Simulation summary

According to r2SCAN+rVV10, TlGa5Te8 (I-4m2) has a density of 5.84 g/cm³, an energy above competing phases of 42 meV/atom and a cohesive energy of 3.02 eV/atom.